{"compound": "ordered WGe₀.₅Si₁.₅", "space_group": "No. 129", "method": "DFT (PBEsol)", "ρ(300 K) [μΩ cm]": 15}
{"compound": "Ru3 Ti2 Zr1", "space_group": "No. 123", "method": "DFT (PBEsol)", "ρ(300 K) [μΩ cm]": 7}
{"compound": "Mo2 Ni1 Ru1", "space_group": "No. 139", "method": "DFT (PBEsol)", "ρ(300 K) [μΩ cm]": 9}
{"compound": "ZnNi4AlP", "space_group": "P4/mmm", "method": "DFT (PBEsol)", "ρ(300 K) [μΩ cm]": 17}
{"compound": "Ag1 Cu1 Mg4", "space_group": "No. 97", "method": "DFT (PBEsol)", "ρ(300 K) [μΩ cm]": 5}
{"compound": "Ni5 Sb1 Ti1", "space_group": "No. 123", "method": "r2SCAN meta-GGA", "ρ(300 K) [μΩ cm]": 72}
{"compound": "P1 Pt1 Ru1", "space_group": "No. 216", "method": "DFT (PBEsol)", "ρ(300 K) [μΩ cm]": 5}
{"compound": "N6 Nb5 Ta1", "space_group": "No. 187", "method": "DFT (PBEsol)", "ρ(300 K) [μΩ cm]": 17}
{"compound": "Cu3 Ni1", "space_group": "No. 65", "method": "r2SCAN meta-GGA", "ρ(300 K) [μΩ cm]": 3, "experiment": "Cu0.75Ni0.25 (alloy, Fm-3m): resistivity = 30.6 μΩ cm (polycrystal, 293 K, annealed, nominal composition)"}
{"compound": "Mo1 Ti2 Zn1", "space_group": "No. 225", "method": "DFT (PBEsol)", "ρ(300 K) [μΩ cm]": 41}
{"compound": "Ba2 Nb1 S2 Se2", "space_group": "No. 139", "method": "DFT (PBEsol)", "ρ(300 K) [μΩ cm]": 81}
{"compound": "ordered TiGe₀.₅Si₁.₅", "space_group": "No. 25", "method": "DFT (PBEsol)", "ρ(300 K) [μΩ cm]": 20}